{"compound": "hexagonal Sb₂Te", "space_group": "P3̄m1, No. 164", "system": "+1% biaxial strain in the (0001) plane, other dimensions held", "method": "PBE+D3(BJ)", "remark": "doubtful", "DOS near EF (about ±0.2 eV) [states/eV per atom]": 0.074}
{"compound": "PdAuSn₆Bi₂ intermetallic", "space_group": "C2, No. 5", "system": "on the lattice of NiAuSn6Bi2", "method": "PBE", "DOS near EF (about ±0.2 eV) [states/eV per atom]": 0.417}
{"compound": "Pt₃Cd₃Ga₂ intermetallic", "space_group": "Pmm2, No. 25", "method": "WC", "DOS near EF (about ±0.2 eV) [states/eV per atom]": 0.335}
{"compound": "ZrMoSe4", "space_group": "P-6m2", "system": "on the lattice of ZrMoS4", "method": "PBEsol", "DOS near EF (about ±0.2 eV) [states/eV per atom]": 0.270}